{"compound": "antiperovskite Co₃SnC", "system": "vacancy: C", "method": "two-component LDA", "integrated e⁺ probability for r ≤ 2 Å around V_C [%]": 48}